First-principles data

| compound | symmetry | system | theory | IP [eV] |
|---|---|---|---|---|
| sodium aurate (NaAuO<sub>2</sub>) | #63 | (100) slab, slab thickness = 3.6 Å | HSE | 5.79 |